rev-vdW-DF2 run on Al(CH₃)ClF on Al-terminated γ-TiAl(110) finished: minimum Al-Al bond length between adsorbate and surface = 2.82 angstrom, nearest surface Ti distance from adsorbate Al = 2.84 angstrom, nearest surface Al distance from adsorbate Cl = 2.37 angstrom, nearest surface Al distance from adsorbate F = 1.87 angstrom, aluminum–carbon bond length in the adsorbate = 1.97 angstrom, carbon–hydrogen bond length in the adsorbate = 1.10 angstrom
transition-state theory on rev-vdW-DF2//r2SCAN+rVV10 run on methylated amorphous SiO2 (a model of SiOCH), with 2.8 Si-CH3 and 1.4 OH per nm², reaction O-H* + HfCp(NMe2)3 → O-Hf(NMe2)3* + CpH (HfCp(NMe2)3 = (cyclopentadienyl)tris(dimethylamido)hafnium), 1.45 nm² cell, gas at 10 Pa (remark: this method missed its lab check on sticking probabilities; one patch of a glass that a learned potential made; the slab may have a lower form; with estimated vibrations) finished: log₁₀ of the net reaction rate per surface site (s⁻¹) at 150 °C, side reactions ignored = -5.7, log₁₀ of the net reaction rate per surface site (s⁻¹) at 250 °C, side reactions ignored = -5.3, log₁₀ of the net reaction rate per surface site (s⁻¹) at 350 °C, side reactions ignored = -4.9, log₁₀ of the net reaction rate per surface site (s⁻¹) at 450 °C, side reactions ignored = -4.7
HSE06-D3(BJ)//r2SCAN+rVV10 run on adsorbate-free amorphous HfO₂, etch step *Hf + *OH + HF(g) → *Hf-F + H2O(g) (HF turning OH into H2O; once the site has reacted with 1 HF), simulation cell with a 1.19 nm² cross-section parallel to the surface (remark: not checked against measurements; one patch of a glass that a learned potential made) finished: adsorption energy before reaction (negative if bound) = -0.47 eV, ΔE_rxn (separated reactants → separated products) = -0.04 eV, reaction energy before product desorption, relative to the separated reactants = -0.54 eV, ΔE_des of the gaseous product = 0.51 eV
B2GP-PLYP-D3(BJ)//ωB97X-D3(BJ) run on the gas-phase dissociation HfCl3(NHtBu) → HfCl2(NHtBu) + Cl (remark: not checked against measurements) finished: BDE at 0 K = 5.37 eV
r2SCAN + T-matrix and Boltzmann transport run on zinc-blende GeSi, vanadium replacing Ge, ordered configuration, -1 charge state, 2 unpaired spins, carrier scattering excluded (remark: this method missed its lab check on dopants that give free carriers; leaves out scattering by the defect's spin or reorientation; the real, disordered material conducts heat much less well) finished: kL (300 K, defect conc. 1e17 cm⁻³) = 127 W m⁻¹ K⁻¹, 300 K lattice thermal conductivity at a defect density of 1E18 cm-3 = 125 W m⁻¹ K⁻¹, κL at 300 K with 1 × 10¹⁹ defects/cm³ = 105 W m⁻¹ K⁻¹, κ_latt(300 K) at a defect concentration of 1×10²⁰ cm⁻³ = 54.4 W m⁻¹ K⁻¹, lattice thermal conductivity (LTC) with 1 × 10^21 defects/cm^3 at T = 300 K = 19.4 W m⁻¹ K⁻¹
DFT-r2SCAN run on amorphous InGaZnO_x (In/Ga/Zn molar ratio 3/1/2), O atom (bonded to 2 In, 1 Ga and 1 Zn at 1.84 to 2.29 Å), non-defective cell, melt-quench realization 1 (remark: such values missed their lab check; a learned potential made the glass) finished: ¹⁷O quadrupole coupling C_Q (eQV_zz/h) = -2.84 MHz, EFG asymmetry parameter η = 0.38
r2SCAN+rVV10//rev-vdW-DF2 run on elementary step HCHO* → CH₂* + O* on the Si-terminated (011) surface of MnP-type RhSi (axes b < a < c) (remark: the same calculation in rev-vdW-DF2 missed its lab check) finished: activation barrier relative to the adsorbed reactant = 1.35 eV, transition-state energy relative to the gas-phase reactant = -0.51 eV
optB88-vdW//rev-vdW-DF2 run on the reaction CH3* → CH2* + H* on W(110) (remark: not checked against measurements) finished: reaction energy at infinite separation of the adsorbed species = -0.39 eV
HSE06 (partly with r2SCAN force constants) + T-matrix and Boltzmann transport run on sapphire (Al₂O₃), Nb(Al) center, defect charge +2, conc. 1E20 cm-3, w/o free-carrier scattering, directional avg. (remark: the same calculation in r2SCAN missed its lab check on dopants that give free carriers; the defect's scattering is probably a little low; may not be converged in the phonon mesh) finished: lattice thermal conductivity at 300 K with defect scattering from force-constant changes only = 31.0 W m⁻¹ K⁻¹
r2SCAN+rVV10 run on Si(111), with one F on each top Si atom, etch step (*Si)3Si• + HF(g) → (*Si)3SiF + H(g) (the dangling bond taking F from HF), 1.15 nm² cell finished: zero-point correction to ΔEr, non-interacting reactants to non-interacting products = -0.18 eV
harmonic transition-state theory on optB88-vdW//rev-vdW-DF2 run on SiH₂CH₃* dissociation into CH₃* and SiH₂* on Ni(111) (remark: the same calculation in rev-vdW-DF2 missed its lab check on barriers) finished: log10 of the forward rate constant in s⁻¹ at 200 °C = 1.8, log10 of the forward rate constant in s⁻¹ at 300 °C = 3.6, log10 of the forward rate constant in s⁻¹ at 400 °C = 4.9, log10 kb (s⁻¹ per site, unit coverages) at 300 °C = 7.9
DFT-r2SCAN run on amorphous InGaZnO4 of low density (4.75 g/cm³), Zn atom (bonded to 4 O; 2.68 Å from the defect) at interstitial H (charge -1; as a hydroxyl; nearest metals Ga at 2.4 Å, In at 2.5 Å, Zn at 2.7 Å, In at 2.9 Å and In at 3.0 Å) (remark: such values missed their lab check; a learned potential made the glass; metals trap two of the electrons, and in HSE06 such forms are almost never as stable as charge +1; the sign means little, as η is near 1) finished: ⁶⁷Zn quadrupolar coupling constant C_Q = 28.5 MHz, EFG asymmetry parameter η = 0.92
rev-vdW-DF2 run on Al(iPr-amd)Cl adsorbed on Al/Co-terminated CoAl(110), iPr-amd: N,N'-diisopropylacetamidinate (remark: the program warned about an electronic state) finished: max. C-N bond length (adsorbate) = 1.46 angstrom, aluminum–chlorine bond length in the adsorbate = 2.32 angstrom
DFT-r2SCAN run on rhombohedral LiNbO₃ (R3c, #161), LiNbO₃ prototype, [0001] tensile loading, all other stresses zero (remark: past the first instability in r2SCAN) finished: d(Li–O) of the most stretched bond at tensile strain ε = 27.5% = 2.909 angstrom
DD-RSH-CAM run on tetragonal GeSi₃ (P4̄m2, #115), Re(Ge) center, ordered alloy (remark: spin-orbit coupling matters here, and is left out; less sure for a partly filled d or f shell; this method missed its lab check) finished: transition level ε(0/-1) measured from the VBM = 0.31 eV, transition level ε(0/-1) measured down from the CBM = 0.58 eV
ωB97M-V//r2SCAN+rVV10 run on fluorinated m-ZrO₂(1̄11) with 18.0 F/nm², reaction Zr* + F* + Zn(C2H5)2(g) → Zr(C2H5)* + ZnF(C2H5)(g) at a top Zr atom (originally bonded to already come out onto the surface, 6.4 Å from its site, and has 6 F), rebuilt surface structure, A_cell = 1.33 nm² (remark: not checked against measurements; includes a rearrangement of the surface; the surface has many rebuilt forms, and lower ones may exist; the surface is metastable, as it has a lower form) finished: reaction energy of the ligand uptake step = 1.00 eV